missing Si atom near the interface of SiO2 on the polar faces of 4H-SiC, 0.7 Å into the 4H-SiC from interface 1, the Si face, (0001), of 4H-SiC against SiO2; TASK (remark: one site in one model; the same calculation in HSE06 missed its lab check); -2/-3 trap level above the valence band edge of 4H-SiC 2.47 eV